Calculated properties

At the r2SCAN level, D03 Fe3Co [Fm-3m] shows a L* value of 80, an a* value of -1, a CIE b* of 2 and a C* (CIELAB color) of 2.

At the r2SCAN level, La2RhAl [Amm2] shows a B_0 of 56 GPa.